- θ-Al2O3 [C2/m], Ga on Al's site next to a vacancy of O, charge -1, spin 1/2, on the Al site with 4 O at a mean 1.77 Å and the O site with 3 Al at a mean 1.79 Å, about C1 symmetry, nucleus: O with 3 Al at 1.88 to 1.94 Å and 1 Ga at 1.99 Å, 4.54 Å from the atom with the most spin: DD-PBE0 on HSE06 geometries isotropic ¹⁷O hyperfine constant A_iso -67.2 MHz, anisotropic ¹⁷O hyperfine coupling constant b (A∥ = a + 2b) -6.49 MHz, ¹⁷O quadrupole coupling constant -0.57 MHz, spin-up minus spin-down electron count in the atom's Voronoi cell 0.045 electrons